crystal & space group & method & theoretical energy gap [eV] \\
\hline
orthorhombic ordered Mg₀.₂₅Cd₀.₂₅Zn₀.₅O & Amm2, No. 38 & DFT-HSE06 & 2.28 \\